We ran HSE06-D3(BJ)//r2SCAN+rVV10 on the reaction HfCp2Cl2 → Hf(C5H5)2Cl* + Cl* (HfCp2Cl2 = dichlorobis(cyclopentadienyl)hafnium) on amorphous Al2O3 with 7.2 OH per 100 Å² of surface (surface cell area 1.11 nm²) (remark: r2SCAN+rVV10 missed its lab check on barriers; one patch of a glass that a learned potential made; the slab has a lower form) and found that its activation barrier from the adsorbed state is 0.19 eV and its apparent barrier (transition state vs. separated reactants) is -1.33 eV.